First-principles data

Compound & Case & Method & Remark & Result \\
\hline
amorphous InGaZnO4 & Ga atom (bonded to 4 O; 3.97 Å from the defect) at an O vacancy (charge 0; the missing O was bonded to 2 In and 1 Ga; nearest metals In at 1.9 Å, In at 1.9 Å, Ga at 3.0 Å, In at 3.1 Å and Ga at 3.5 Å) & LAK on r2SCAN geometries & such values missed their lab check; a learned potential made the glass; the sign means little, as η is near 1 & ⁷¹Ga quadrupole coupling constant (C_Q) -14.7 MHz \\
the gas-phase dissociation GaMe2(SiH3)⁻ → GaMe2⁻ + SiH3 & - & ωB97M-V//ωB97X-D3(BJ) & not checked against measurements & D(0 K) 2.33 eV \\
unsupported 6-cation-layer (010) slab cleaved from ferroelectric o-Hf0.5Zr0.5O2 (Pca21) & Ps along c, interleaved Hf and Zr atomic layers, double-sided NH3 adsorption, 1 per side per 27 Å² cell & HSE06 on r2SCAN+rVV10 geometries & not checked against measurements; sensitive to the arrangement of H; the k-mesh can miss a band edge & E_vac − E_CBM(bulk) averaged over both faces 0.67 eV \\
silicon (001) (clean, 2x1 reconstruction) & band of the twist of SiH2 bonded to Ge and Si (mixed with the wag of SiH2 bonded to Ge and Si; one mode per cell) at the reacting site after the step Si2H6(g) → Si2H5* + H* (at the two atoms of one dimer (bare Si and bare Ge)), cell area 2.4 nm² & r2SCAN+rVV10 & not checked against measurements; this method's intensities are noisy on Si and Ge, and weak ones by twofold or more; the product may have lower forms & surface-normal component of the infrared intensity per cell 0.8 km/mol \\
the reaction RuCl(CO)* → RuCl* + CO* on Ru/Si-terminated CsCl-type RuSi(110) & - & harmonic transition-state theory on RPBE//rev-vdW-DF2 & - & decadic logarithm of the forward rate coefficient in s⁻¹ at 200 °C 2.0; decadic logarithm of the forward rate coefficient in s⁻¹ at 300 °C 3.8; decadic logarithm of the forward rate coefficient in s⁻¹ at 400 °C 5.1; common logarithm of the rate constant of the back reaction in s⁻¹ per site, at 300 °C and unit coverages 4.3 \\
a-In–Ga–Zn–O with cation ratio In:Ga:Zn = 1:2:1 & O atom (neighbours In at 2.07 Å (which has 6 O), In at 2.09 Å (6 O), In at 2.12 Å (5 O)), pristine, quenched model 1, 1 eV broadening, energies calibrated against the measured ZnO peak & r2SCAN with half a core hole & not checked against measurements; a learned potential made the glass & oxygen K-edge photoabsorption cross section at peak 1 of 3 1.10 Mb; oxygen K-edge photoabsorption cross section at peak 2 of 3 1.02 Mb; peak absorption cross section σ_peak at the oxygen K edge (3rd peak out of 3) 0.48 Mb \\
H interstitial at the coincidence-site interface between Si-terminated NiSi2(111) and Ta-terminated WC-type TaN(0001) & 1 solute per 0.88 nm², 7:12 surface unit cell match, twist angle 10.9°, TaN strain -1% and -1% & PBEsol & not checked against measurements; an idealized interface, with no sites tried inside the TaN & E_seg at the most stable site, relative to a bulk NiSi2 interstitial site (negative = bound) -1.67 eV \\
NH2 adsorbed on Mo(110) precovered with 7.1 NH per nm² & 1.12 nm² cell & rev-vdW-DF2 & this method missed its lab check on clean surfaces; the layer has a lower arrangement that the search missed; the search may have missed a lower arrangement of the layer & formation energy referenced to gas-phase NH3 and H2 -1.02 eV; change in adsorption energy relative to the clean surface (positive = weaker binding) 0.22 eV \\